Calculations on Nb3SeICl6 [No. 156] with r2SCAN+rVV10 yield a conduction-band effective mass of 3.70 mₑ.

Calculations on C7H14O2Cl2 [P1] with r2SCAN+rVV10 yield a conduction-band effective mass of 1.10 mₑ.

Calculations on MgMn2S4 [Imma] with r2SCAN yield a conduction-band effective mass of 0.83 mₑ.

Calculations on NaLa2TaO6 [P21/c] with r2SCAN yield a conduction-band effective mass of 3.60 mₑ.

Calculations on C8H7N3O3S [No. 2] with r2SCAN+rVV10 yield a conduction-band effective mass of 6.20 mₑ.

With r2SCAN, we obtain for KLu(SeO4)2 [No. 148] a conduction-band effective mass of 0.59 mₑ.

With r2SCAN, we obtain for CaP3O9 [No. 20] a conduction-band effective mass of 4.20 mₑ.

With r2SCAN+U, we obtain for CsBaCrF6 [No. 74] a conduction-band effective mass of 2.00 mₑ.

With r2SCAN+rVV10, we obtain for CsLiBaBr4 [No. 11] a conduction-band effective mass of 0.78 mₑ.

Calculations on Sr6ScGa(BO3)6 [No. 148] with r2SCAN yield a conduction-band effective mass of 45.00 mₑ.

With r2SCAN+rVV10, we obtain for AgTcCl5 [No. 2] a conduction-band effective mass of 1.50 mₑ.

Calculations on C14H12Cl2OS [P1] with r2SCAN+rVV10 yield a conduction-band effective mass of 21.00 mₑ.

Calculations on Sn3Te2I2 [C2/m] with r2SCAN+rVV10 yield a conduction-band effective mass of 0.31 mₑ.

With r2SCAN+U, we obtain for V2O3F3 [No. 1] a conduction-band effective mass of 2.90 mₑ.

Calculations on KYZnSe3 [No. 63] with r2SCAN+rVV10 yield a conduction-band effective mass of 0.60 mₑ.

With r2SCAN+rVV10, we obtain for Li3BiO(OH)4·2H2O [P-1] a conduction-band effective mass of 1.70 mₑ.